Calculated properties

compound	functional	zirconium-bromine distance in the activated complex (bond being broken) [Å]	forming Al-Br bond distance at the TS [Å]	absolute value of the transition-state imaginary frequency, frozen slab [cm⁻¹]	q_ads(TS), net Bader charge [e]	zero-point energy correction to the forward activation energy [eV]
reaction Al(CH3)2* + ZrBr4* → Al(CH3)2Br* + ZrBr3* on Al-terminated D023-ZrAl3(110)	rev-vdW-DF2	3.58	2.78	47	-1.81	0.00